NbWTe2S2, two-dimensional (2D) nanosheet by WC (remark: doubtful: it includes the strain energy of another functional's geometry) => energy of mixing from NbWS4 and NbWTe4 as such sheets -7.608 meV/atom